Formula	Space group	Theory	Result
tetragonal calcium iridium gallium silicide (CaIr2GaSi)	P4/nmm, #129	r²SCAN	Ir–Si nearest-neighbor distance 2.36 Å; Ir–Ga nearest-neighbor distance 2.53 Å; Ca–Ir nearest-neighbor distance 3.11 Å
tetragonal Sc2Pt2Au intermetallic	P4/mbm, #127	r²SCAN	Sc–Pt nearest-neighbor distance 2.68 Å; Pt–Au nearest-neighbor distance 2.89 Å
orthorhombic strontium iridium arsenide (SrIrAs2)	Cmcm, #63	r²SCAN	Ir–As nearest-neighbor distance 2.43 Å; Sr–As nearest-neighbor distance 3.25 Å
V2CrPd	P4/mmm	r²SCAN	V–Cr nearest-neighbor distance 2.54 Å; V–Pd nearest-neighbor distance 2.69 Å
orthorhombic SrCaAg intermetallic	Pnma, #62	r²SCAN	Ca–Ag nearest-neighbor distance 3.16 Å; Sr–Ag nearest-neighbor distance 3.50 Å
CsTlCdF6	Imma	r²SCAN	Tl–F nearest-neighbor distance 2.14 Å; Cd–F nearest-neighbor distance 2.16 Å; Cs–F nearest-neighbor distance 2.99 Å
K4PtAs2	R-3m	r2SCAN+rVV10	Pt–As nearest-neighbor distance 2.34 Å; K–As nearest-neighbor distance 3.36 Å; K–Pt nearest-neighbor distance 3.38 Å
L12 ScAl3	-	r²SCAN	Sc–Al nearest-neighbor distance 2.89 Å